We ran r²SCAN on BaSrAg2Te2F2 (P4mm) (remark: signs depend on the cell's orientation) and found that its second-order nonlinear coefficient d31 is -3.14 pm/V and its second-order nonlinear coefficient d33 is 0.78 pm/V.
We ran r²SCAN on Ca2AgSbO6 (P21/m) and found that its heat of formation is -1.96 eV atom⁻¹.